DFT results

We ran r²SCAN+rVV10 on K5PS (space group P63/mmc) and found that its enthalpy of formation is -0.72 eV/atom.

When Nb5In4CuO20 (space group P-1) is calculated with r2SCAN, the enthalpy of formation is -2.37 eV/atom.